DFT results

compound; case; functional; remark; result
substrate-free ZrO2 film with a thickness of 5 cation layers, cut parallel to the (111) plane of the polar Pca21 crystal; polar c axis, 1×2 supercell, 1 F⁻ adsorbed on the positive surface and as many O replaced by F on the negative surface per 92 Å² cell; r2SCAN on r2SCAN+rVV10 geometries; not checked against measurements; "ΔE_bulk of the parent phase relative to the m-phase (P21/c) 50.0 meV per cation; vacuum level on the side the polarization points toward minus that on the opposite side -0.52 eV"
substrate-free Hf0.5Zr0.5O2 film with a thickness of 5 cation layers, cut parallel to the (111) plane of the polar Pca21 crystal; polar axis c, Hf and Zr in alternate planes, in-plane lattice relaxed, with areas as cut, bare; r2SCAN on r2SCAN+rVV10 geometries; not checked against measurements; "ΔE_bulk of the parent phase relative to the m-phase (P21/c) 54.6 meV per cation; vacuum level on the side the polarization points toward minus that on the opposite side -2.10 eV"
free-standing cubic (P-43m) HfO2(111) slab with 5 cation layers; F substituted for O at 2 F per O, 2 O replaced per 44 Å² on each face; PBEsol on r2SCAN+rVV10 geometries; not checked against measurements; ΔE_bulk of the parent phase relative to the m-phase (P21/c) 155.8 meV per cation